First-principles data

Within SevenNet-0 (machine-learned potential), VLi8O6 (space group R-3, rhombohedral) (+2% biaxial strain in the (0001) plane) is found to have a ΔE vs. the undeformed cell of 3.715 meV per atom and a ⟨σ∥⟩ (tension positive) of 3.412 GPa.
Within PET-OMat-S (machine-learned potential), Ga2AlN3 (space group P3m1) (-3% uniaxial strain along [11-20]) is found to have a ΔE vs. the undeformed cell of 9.850 meV per atom and a uniaxial tensile stress (negative in compression) of -9.418 GPa.